Task: estimate the DFT (LDA) result for a (11-20) film of TlCdInBr6 (about 10 Å thick, with I for the outermost Br).
Answer: ionization potential 6.57 eV

Task: estimate the AM05 result for a hexagonal SrHOCl(11-20) slab (space group P63mc, No. 186) (t_film = 10.3 Å).
Answer: ionization potential 5.52 eV

Q: What does HSE06+D3(BJ) give for a sheet of GeP (space group P-3m1) (3 layers)?
A: The ionization potential is 4.69 eV.

Q: What does hybrid DFT (HSE06) give for a (11-20)-oriented surface of hexagonal calcium copper antimonide (CaCuSb) (space group P63/mmc, No. 194) (t_film = 4.4 Å) (remark: doubtful: this k-mesh is coarse for a metal)?
A: The ionization potential is 4.44 eV.